Calculated properties

* Ba3MgSb2O9 (P63/mmc), at 300 K: DFT-r2SCAN size of cubic forces relative to harmonic forces in per cent for classical thermal motion 15, percent 4-phonon contribution to τ⁻¹ of heat-carrying phonons 12, percentage contribution of tunneling to thermal conductivity 12
* Ca2RhSnO6 (P21/c), at 600 K: DFT-r2SCAN size of cubic forces relative to harmonic forces in per cent for classical thermal motion 24, percent 4-phonon contribution to τ⁻¹ of heat-carrying phonons 12, percentage contribution of tunneling to thermal conductivity 19